compound & space group & case & method & remark & effective mass of electrons [m₀] \\
\hline
K5AuSb2 & R-3m & - & GGA-PBEsol & - & 0.20 \\
LaYO2H2 & P-4m2 & 1 + 1 superlattice & DFT-LDA & - & 0.59 \\
Ge2TiCl8 & C2/m & - & r2SCAN+rVV10 & doubtful & 1.21 \\
Cs2PtI2Br2 & Pmm2 & - & HSE & - & 0.76 \\